ScZrRuGa in P4mm by HSE06 => computed E_g 0.0 eV